First-principles data

1. Ge2MnTe4 (space group R-3m), +1.5% equibiaxial strain in (0001), other strain components zero: r²SCAN+rVV10 (remark: doubtful) energy relative to the unstrained cell 3.738 meV/atom
2. Ba2ScTaO6 (space group P4/mmm), -0.5% uniaxial strain along [001]: DFT-LDA energy relative to the unstrained cell 0.349 meV/atom, uniaxial stress, positive in tension -1.344 GPa
3. C4MoTi2Zr2 (space group Cm), -1.5% equibiaxial strain in (001): PET-MAD-S 1.6 (machine-learned potential) energy relative to the unstrained cell 8.103 meV/atom, mean in-plane stress, positive in tension -7.060 GPa
4. As2Se3, sheet, under an in-plane biaxial strain of +2.4%: r²SCAN energy relative to the unstrained cell 5.900 meV/atom, mean in-plane stress, positive in tension 1.067 N/m